Computed values

We ran r2SCAN+rVV10 on rev-vdW-DF2 geometries on an ordered monolayer of the thiol C4H10S (R-SH → RS* + ½ H2, R = butyl) on clean Cu(100) single-crystal surface (grafting density 4.51 molecules/nm², 2 per simulation cell) (remark: not checked against measurements) and found that its work function of the uncoated surface is 4.65 eV.